Task: estimate the rMS-RPBEl result for the (110) surface of FeRh2In in Fm-3m (8.7 Å film).
Answer: magnetization M 1.10 Bohr magnetons per atom

Task: estimate the DFT-r2SCAN result for BaSeAsPO8 in Cm (remark: doubtful).
Answer: directional harmonic mean hole mass ⟨1/mh*⟩⁻¹ 2.947 m0

Task: estimate the DFT-PBEsol result for a vanadium dopant on a molybdenum site in MoWTa2 in Fm-3m, No. 225 (1 out of 8).
Answer: substitution energy 0.37 eV

Q: What does DFT-r2SCAN give for a Bi4AuPd2(10-11) slab in R-3m, No. 166 (thickness t = 11.8 Å) (remark: doubtful)?
A: The N(E) within ~0.2 eV of EF is 0.300 states/eV per atom.

Task: estimate the DFT-HSE06 result for RhZrMg in P4/nmm, No. 129.
Answer: computed band gap 0.00 eV

Task: estimate the DFT-HSE06 result for Ga substituting for Sn in a sheet of ZrTi2Sn2Se10 (1 in 6).
Answer: work function Φ 6.15 eV

Q: What does DFT-PBEsol give for an AuTa3(110) slab in P4/mmm, No. 123 (thickness t = 7.1 Å)?
A: The work function Φ is 4.66 eV.

Q: What does DFT-PBEsol give for an AgAuZr2(110) slab in P4mm, No. 99 (thickness t = 4.9 Å)?
A: The specific surface energy is 1.60 J m-2.